We ran r2SCAN+D3(BJ)-ATM on a neutral O vacancy defect (3-fold site) in polar orthorhombic HfO$_2$ (space group Pca2$_1$) (oxygen-rich, 24 atoms/cell) (remark: doubtful: it includes the strain energy of another functional's geometry) and found that its formation energy is 6.9 eV.

When InN$_5$Sc$_3$Y (space group I4mm) is calculated with PET-OMat-S+D3(BJ) (machine-learned potential), the minimum optical phonon frequency ω$_{min}$ at the Γ point (imaginary modes negative) is 100.7 cm^-1.